Crystal  Space group  Case  Theory  Remark  Energy difference ΔE with respect to the P312 ordered configuration [meV atom⁻¹]
V6PN2  P-31m  P-31m ordered phase, 33% dissimilar pairs  DFT-PBEsol  doubtful: it includes the strain energy of another functional's geometry  -22.84
KPtS6I  P-31c  -  DFT-PBEsol  -  0.111